Within HSE06, Ga$_2$HfSnO$_7$ (P$\bar{1}$, triclinic) is found to have a calculated band gap of 4.54 eV.
Mg$_2$Rh$_2$B (Cmmm, orthorhombic) was studied in r2SCAN, where its calculated band gap equals 0.00 eV.
CoAlB4 (Cmmm) was studied in r2SCAN, where its calculated band gap equals 0.00 eV.
LiCuAl$_7$O$_{14}$H$_5$ (R3m, rhombohedral) was studied in HSE06, where its calculated band gap equals 4.08 eV.
Within r2SCAN+U, Ag$_4$Mn$_3$O$_8$ (R32, rhombohedral) is found to have a calculated band gap of 1.03 eV.
Li$_2$ZnTe$_2$ (Fdd2, orthorhombic) was studied in DD-r2SCANH with spin-orbit coupling, where its calculated band gap equals 2.93 eV.
NiSi2 (Fm-3m) was studied in r2SCAN, where its calculated band gap equals 0.00 eV.
Within r2SCAN, LiAsP$_2$O$_7$ (C2, monoclinic) is found to have a calculated band gap of 4.39 eV.